Relaxed structures from a DFT study of the etch step (*As)(*Br)GaBr2 → the surface without it + GaBr3(g) (GaBr3 leaving; once the site has reacted with 3 Br2) on bare In0.5Ga0.5As(110)

They can include metastable forms, forms that only their symmetry keeps from distorting, and reference structures, such as a clean host or a free molecule. Many lattices were held, and may come from another functional. Learned potentials proposed many of the starting structures, and made any amorphous part.

A slab (30 As, 4 Br, 15 Ga and 15 In atoms), relaxed in r2SCAN+rVV10 with the first 24 atoms held:
64
Lattice="10.1604 0 0 -0.0606 14.3474 0 0 0 25" pbc="T T F"
As 9.29 2.441 6
As 2.495 7.223 6.001
As 5.863 12.005 6.002
As 2.868 0.101 6.187
As 6.235 4.884 6.186
As 9.6 9.665 6.185
In 0.324 0.246 6.726
In 3.692 5.027 6.726
In 7.057 9.808 6.729
Ga 7.025 2.679 6.833
Ga 0.23 7.46 6.834
Ga 3.598 12.243 6.835
As 5.894 1.146 8.337
In 0.028 3.471 8.277
As 9.26 5.927 8.338
In 3.393 8.253 8.278
As 2.467 10.711 8.339
In 6.761 13.036 8.279
Ga 3.418 1.101 8.382
Ga 6.785 5.884 8.382
Ga -0.008 10.668 8.379
As 2.648 3.445 8.492
As 6.013 8.226 8.495
As 9.381 13.01 8.493
As 5.922 4.709 10.373
As 9.271 9.563 10.434
In 6.833 2.265 10.532
As 9.465 2.252 10.514
Ga 3.446 4.659 10.505
As 2.682 7.028 10.519
In 0.062 7.106 10.475
Ga 6.792 9.492 10.474
In 3.411 11.876 10.491
Ga 0.031 14.25 10.503
As 2.507 14.334 10.464
As 6.048 11.869 10.57
As 5.846 8.164 12.335
Ga 0.193 3.562 12.422
As 2.625 3.578 12.542
In 6.766 5.704 12.637
As 9.421 5.825 12.587
Ga 3.388 8.112 12.647
As 2.581 10.488 12.57
As 9.341 13.147 12.585
Ga 6.872 13.167 12.559
In 3.442 1.082 12.722
As 6.066 1.104 12.748
In -0.045 10.607 12.719
Ga 3.43 12.101 14.125
Ga 0.375 7.269 14.19
In 7.16 9.337 14.166
As 5.89 11.675 14.311
As 9.263 2.501 14.374
In 0.454 0.224 14.455
Ga 6.729 2.565 14.68
In 3.578 4.829 14.689
As 2.687 7.32 14.846
As 6.175 4.884 14.987
As 9.554 9.358 15.027
As 2.867 14.212 15.111
Br 9.77 4.054 16.061
Br 2.988 3.086 16.467
Br 6.6 12.269 16.467
Br 6.567 1.432 16.7

A slab (30 As, 4 Br, 15 Ga and 15 In atoms), relaxed in r2SCAN+rVV10 with the first 24 atoms held:
64
Lattice="10.1604 0 0 -0.0606 14.3474 0 0 0 25" pbc="T T F"
As 9.29 2.441 6
As 2.495 7.223 6.001
As 5.863 12.005 6.002
As 2.868 0.101 6.187
As 6.235 4.884 6.186
As 9.6 9.665 6.185
In 0.324 0.246 6.726
In 3.692 5.027 6.726
In 7.057 9.808 6.729
Ga 7.025 2.679 6.833
Ga 0.23 7.46 6.834
Ga 3.598 12.243 6.835
As 5.894 1.146 8.337
In 0.028 3.471 8.277
As 9.26 5.927 8.338
In 3.393 8.253 8.278
As 2.467 10.711 8.339
In 6.761 13.036 8.279
Ga 3.418 1.101 8.382
Ga 6.785 5.884 8.382
Ga -0.008 10.668 8.379
As 2.648 3.445 8.492
As 6.013 8.226 8.495
As 9.381 13.01 8.493
As 5.927 4.668 10.367
As 9.28 9.557 10.437
As 9.422 2.241 10.501
Ga 3.456 4.717 10.454
In 0.031 7.096 10.5
As 2.659 7.058 10.541
Ga 6.788 9.505 10.479
In 3.432 11.872 10.489
Ga 0.053 14.251 10.497
As 2.537 14.343 10.472
In 6.776 2.163 10.588
As 6.058 11.879 10.566
Ga 0.131 3.51 12.412
As 2.591 3.453 12.384
As 5.88 8.287 12.431
In 6.798 5.84 12.521
As 9.223 13.081 12.468
Ga 3.419 8.229 12.604
As 2.636 10.581 12.638
In 3.649 1.017 12.719
As 9.422 5.804 12.675
In -0.001 10.621 12.706
Ga 6.717 13.144 12.653
As 6.254 1.192 12.918
Ga 0.289 7.423 14.188
Ga 3.741 12.112 14.173
In 0.465 0.002 14.257
In 6.978 9.729 14.265
In 3.175 4.97 14.371
As 9.583 2.464 14.591
As 5.884 4.717 14.785
As 2.631 7.444 14.831
As 6.059 12.096 14.821
As 9.461 9.461 14.987
As 2.835 14.197 15.029
Ga 7.508 3.18 15.974
Br 1.214 3.435 15.959
Br 6.19 6.731 16.046
Br 6.479 1.218 16.63
Br 8.384 4.338 17.767

A slab (30 As, 6 Br, 15 Ga and 15 In atoms), relaxed in r2SCAN+rVV10 with the first 24 atoms held:
66
Lattice="10.1604 0 0 -0.0606 14.3474 0 0 0 25" pbc="T T F"
As 9.29 2.441 6
As 2.495 7.223 6.001
As 5.863 12.005 6.002
As 2.868 0.101 6.187
As 6.235 4.884 6.186
As 9.6 9.665 6.185
In 0.324 0.246 6.726
In 3.692 5.027 6.726
In 7.057 9.808 6.729
Ga 7.025 2.679 6.833
Ga 0.23 7.46 6.834
Ga 3.598 12.243 6.835
As 5.894 1.146 8.337
In 0.028 3.471 8.277
As 9.26 5.927 8.338
In 3.393 8.253 8.278
As 2.467 10.711 8.339
In 6.761 13.036 8.279
Ga 3.418 1.101 8.382
Ga 6.785 5.884 8.382
Ga -0.008 10.668 8.379
As 2.648 3.445 8.492
As 6.013 8.226 8.495
As 9.381 13.01 8.493
As 5.937 4.65 10.376
Ga 6.813 9.503 10.447
As 9.278 9.553 10.424
As 2.598 0.026 10.483
As 9.446 2.258 10.538
Ga 3.468 4.684 10.461
As 2.65 7.032 10.519
In 0.023 7.09 10.499
In 3.419 11.914 10.461
As 6.046 11.852 10.544
Ga 0.059 14.25 10.54
In 6.793 2.151 10.598
As 5.855 8.222 12.303
As 2.649 3.504 12.448
Ga 0.194 3.619 12.388
As 2.546 10.556 12.528
Ga 6.81 13.192 12.513
In 6.688 5.744 12.622
Ga 3.396 8.228 12.563
As 9.293 13.124 12.577
In 3.656 1.016 12.741
As 9.36 5.848 12.667
In 10.075 10.622 12.702
As 6.268 1.162 12.933
Ga 3.489 12.083 14.115
Ga 0.31 7.42 14.168
In 3.448 5.093 14.345
In 7.046 9.213 14.337
As 5.895 11.64 14.31
As 9.803 2.531 14.592
In 0.369 14.34 14.555
As 2.627 7.501 14.787
As 9.503 9.458 15.024
As 6.004 4.906 15.079
As 2.897 14.169 15.07
Br 1.474 3.388 15.95
Br 6.149 7.159 16.106
Br 6.471 12.509 16.407
Br 6.099 1.78 16.508
Ga 8.36 2.24 16.642
Br 9.498 0.111 17.155
Br 8.767 3.854 18.217

A slab (30 As, 3 Br, 14 Ga and 15 In atoms), relaxed in r2SCAN+rVV10 with the first 24 atoms held:
62
Lattice="10.1604 0 0 -0.0606 14.3474 0 0 0 25" pbc="T T F"
As 9.29 2.441 6
As 2.495 7.223 6.001
As 5.863 12.005 6.002
As 2.868 0.101 6.187
As 6.235 4.884 6.186
As 9.6 9.665 6.185
In 0.324 0.246 6.726
In 3.692 5.027 6.726
In 7.057 9.808 6.729
Ga 7.025 2.679 6.833
Ga 0.23 7.46 6.834
Ga 3.598 12.243 6.835
As 5.894 1.146 8.337
In 0.028 3.471 8.277
As 9.26 5.927 8.338
In 3.393 8.253 8.278
As 2.467 10.711 8.339
In 6.761 13.036 8.279
Ga 3.418 1.101 8.382
Ga 6.785 5.884 8.382
Ga -0.008 10.668 8.379
As 2.648 3.445 8.492
As 6.013 8.226 8.495
As 9.381 13.01 8.493
As 5.932 4.66 10.383
As 9.295 9.535 10.435
As 2.588 0.028 10.475
As 9.44 2.259 10.52
Ga 3.461 4.691 10.47
As 2.653 7.044 10.527
In 0.021 7.055 10.52
Ga 6.828 9.496 10.46
As 6.036 11.845 10.527
In 3.406 11.917 10.465
Ga 0.042 14.267 10.49
In 6.796 2.159 10.607
As 2.6 3.506 12.44
As 5.864 8.255 12.359
Ga 0.138 3.442 12.518
As 9.293 13.105 12.498
Ga 6.814 13.191 12.466
In 6.715 5.763 12.616
Ga 3.404 8.227 12.582
As 2.58 10.575 12.568
In 3.653 1.067 12.708
As 9.379 5.767 12.672
In 10.1 10.616 12.711
As 6.26 1.157 12.952
Ga 0.294 7.378 14.143
Ga 3.484 12.162 14.131
In 0.431 0.233 14.248
In 3.394 5.07 14.345
In 7.048 9.262 14.395
As 5.915 11.744 14.353
As 9.484 2.558 14.697
As 2.61 7.491 14.789
As 5.958 4.776 14.983
As 9.524 9.433 15.028
As 2.808 14.247 15.042
Br 1.165 3.576 15.976
Br 6.233 6.966 16.106
Br 6.67 13.018 16.194
